With PET-OMat-S (machine-learned potential), we obtain for NaH3N3C3O3Cl (space group R3m) (-1.5% biaxial strain in the (0001) plane) a strain energy of 1.090 meV per atom and an average in-plane stress (tensile positive) of -0.782 GPa.
Calculations on In3As2 (space group R-3m) with GGA-PBEsol (remark: without LO-TO splitting) yield a highest-frequency Γ mode without LO–TO splitting of 146 cm-1.
With r²SCAN, we obtain for AgOsO4 (space group I-4) (remark: doubtful: it relaxed to a cell whose proportions differ from the given one's by over 8%) an average volume per atom of 17.1 Å^3/atom.
Calculations on Ag3Hg2 (space group C2/m) with DFT-LDA yield a softest optical mode frequency at q = 0 (negative if unstable) of 83.37 cm-1.
Calculations on ordered Pt5Si0.5Ge0.5 (space group P-1) with r²SCAN+SOC yield a formation energy from the elements of -0.18 eV/atom.
With PET-OMat-S (machine-learned potential), we obtain for NbLaGe (space group P4/nmm) (remark: without LO-TO splitting) a highest-frequency Γ mode without LO–TO splitting of 226 cm-1.
Calculations on CuWNi2 (space group P4/mmm) with PET-OMAD-S (machine-learned potential) yield an average volume per atom of 12.0 Å^3/atom.
Calculations on Mg2CdS3 (space group Cc) with HISS yield a computed bandgap of 4.10 eV.
With BEEF-vdW, we obtain for IrLiSe2 (space group R-3m) (lattice fixed to that of LiIrS2) (remark: doubtful: the result may have an error that comes from the set-up or the analysis) a softest optical mode frequency at q = 0 (negative if unstable) of 161.0 cm-1.
Calculations on CsRbKBi (space group F-43m) with GGA-PBEsol yield a formation energy from the elements of -0.38 eV/atom.
Calculations on Al2CuNi (space group P4/mmm) with GGA-PBEsol yield a ΘD (elastic) of 484.9 K.
With HSE, we obtain for W3Se2Te4 (space group P-6m2) (-1.6% [0001] uniaxial strain) a computed bandgap of 0.61 eV.
Calculations on InAgSTe (space group I212121) with PET-MAD-S 1.6 (machine-learned potential) yield an average volume per atom of 28.8 Å^3/atom.
Calculations on Al3Pt2Ru2Ti (space group P4mm) with MACE-MPA-0 (machine-learned potential) yield a c44 of 94.04 GPa, a Poisson's ratio νH in the Hill approximation of 0.337, a vL (polycrystal) of 5.355 km/s, a transverse elastic wave velocity in the polycrystal of 2.658 km/s and a ΘD (elastic) of 366.3 K.
With HSE, we obtain for Sn3Zn3Sb4P2 (space group Cm) (remark: doubtful: it includes the strain energy of another functional's geometry) a ΔE_mix vs. R3m ZnSnP2 and R3m ZnSnSb2 of 26.55 meV per atom.
Calculations on ordered Mg0.8Hg0.2S (space group R3m) with PET-MAD-S 1.6 (machine-learned potential) yield an average volume per atom of 23.4 Å^3/atom.